Computed values

Sn2GeSe3 in P3m1
functional: HSE06
a-axis length: 4.123 Å
cell parameter along the c axis: 10.69 Å
D_calc: 5.771 g/cm³
average nearest-neighbor distance ⟨d_NN⟩: 2.793 Å
minimum atomic pair distance r_min: 2.712 Å